DFT results

RbCeMnO4 in Imma; r2SCAN+U; nearest-neighbour Mn–O distance 1.93 Å; nearest-neighbour Ce–O distance 2.16 Å; nearest-neighbour Rb–O distance 2.51 Å
Al20FeU2 in I-42m, tetragonal; r²SCAN; nearest-neighbour Fe–Al distance 2.44 Å; minimum Al–Al interatomic distance 2.61 Å; nearest-neighbour U–Al distance 2.90 Å
FeMn4Ge3 in P-31m, trigonal; r²SCAN; nearest-neighbour Mn–Fe distance 2.47 Å; nearest-neighbour Mn–Ge distance 2.48 Å
Rb2O2F2 in P2_1/c, monoclinic; r²SCAN; minimum O–O interatomic distance 1.20 Å; nearest-neighbour Rb–F distance 2.76 Å
Bi2ZnMgNa2 in Ibam, orthorhombic; r2SCAN+rVV10; nearest-neighbour Zn–Bi distance 2.86 Å; nearest-neighbour Mg–Bi distance 2.93 Å; nearest-neighbour Na–Bi distance 3.24 Å
RuBrF4 in P1, triclinic; r2SCAN+rVV10; nearest-neighbour Ru–F distance 1.83 Å; minimum Br–Br interatomic distance 2.35 Å
InPdAgF6 in P4_2nm, tetragonal; r²SCAN; nearest-neighbour In–F distance 2.08 Å; nearest-neighbour Pd–F distance 2.18 Å; nearest-neighbour Ag–F distance 2.35 Å
CrN in Pmmn, orthorhombic; r²SCAN; nearest-neighbour Cr–N distance 1.88 Å
HfTiFe2Ir2Al2 in P-4m2; r²SCAN; nearest-neighbour Fe–Al distance 2.59 Å; nearest-neighbour Ir–Al distance 2.59 Å; nearest-neighbour Ti–Fe distance 2.59 Å; nearest-neighbour Ti–Ir distance 2.59 Å; nearest-neighbour Hf–Ir distance 2.65 Å
CdCr2SnO6 in R3; r2SCAN+U; nearest-neighbour Cr–O distance 1.97 Å; nearest-neighbour Sn–O distance 2.04 Å; nearest-neighbour Cd–O distance 2.18 Å
PuMn2O6 in Pnnm, orthorhombic; r2SCAN+U; nearest-neighbour Pu–O distance 1.86 Å; nearest-neighbour Mn–O distance 1.90 Å
FeBiBa2Se5 in Pnma, orthorhombic; r2SCAN+rVV10; nearest-neighbour Fe–Se distance 2.32 Å; nearest-neighbour Bi–Se distance 2.68 Å; nearest-neighbour Ba–Se distance 3.37 Å
RbPbIrCl6 in P-31c; r2SCAN+rVV10; nearest-neighbour Ir–Cl distance 2.36 Å; nearest-neighbour Pb–Cl distance 2.90 Å; nearest-neighbour Rb–Cl distance 3.20 Å
Bi2ZnSr6 in P-62m, hexagonal; r2SCAN+rVV10; nearest-neighbour Sr–Zn distance 3.36 Å; nearest-neighbour Sr–Bi distance 3.39 Å
Cm2SeF4 in R-3m, rhombohedral; r²SCAN; nearest-neighbour distance d(Cm–F) 2.36 Å; nearest-neighbour distance d(Cm–Se) 3.12 Å
Ag2CuAlTe4 in I-4; r2SCAN+rVV10; nearest-neighbour Cu–Te distance 2.53 Å; nearest-neighbour Al–Te distance 2.62 Å; nearest-neighbour Ag–Te distance 2.73 Å
Fe3BaCsF12 in C2/c, monoclinic; r2SCAN+U; nearest-neighbour Fe–F distance 1.87 Å; nearest-neighbour Ba–F distance 2.63 Å; nearest-neighbour Cs–F distance 3.16 Å
Fe5V5Si6 in Amm2, orthorhombic; r²SCAN; minimum Fe–Fe interatomic distance 2.33 Å; nearest-neighbour Fe–Si distance 2.37 Å; nearest-neighbour V–Si distance 2.43 Å
Pd4La2Ge3As in P4mm, tetragonal; r²SCAN; minimum Ge–Ge interatomic distance 2.50 Å; nearest-neighbour Pd–Ge distance 2.50 Å; nearest-neighbour Ge–As distance 2.52 Å; nearest-neighbour La–As distance 3.30 Å; nearest-neighbour La–Ge distance 3.32 Å
MgY4Ge4 in Pnma, orthorhombic; r²SCAN; minimum Ge–Ge interatomic distance 2.56 Å; nearest-neighbour Mg–Ge distance 2.73 Å; nearest-neighbour Y–Ge distance 2.85 Å
Zn5PtCa2 in Cmcm, orthorhombic; r²SCAN; minimum Zn–Zn interatomic distance 2.48 Å; nearest-neighbour Pt–Zn distance 2.53 Å; nearest-neighbour Ca–Pt distance 3.02 Å; nearest-neighbour Ca–Zn distance 3.04 Å
Mg4RhIrIn2 in P-6m2; r²SCAN; nearest-neighbour Ir–In distance 2.67 Å; nearest-neighbour Rh–In distance 2.67 Å; nearest-neighbour Mg–Ir distance 2.71 Å; nearest-neighbour Mg–Rh distance 2.73 Å
Ni2CaB in P6_222, hexagonal; r²SCAN; nearest-neighbour Ni–B distance 2.02 Å; nearest-neighbour Ca–Ni distance 2.76 Å
AlRh6Cr5 in Immm, orthorhombic; r²SCAN; nearest-neighbour Rh–Al distance 2.52 Å; nearest-neighbour Cr–Rh distance 2.56 Å